First-principles data

Task: estimate the r²SCAN+U result for triclinic Nb4VO12 [P1].
Answer: volume 12.6 Å³/atom

Q: What does hybrid DFT (HSE06) give for monoclinic ScGe3Te6 [P2_1/m]?
A: The calculated band gap is 0.00 eV.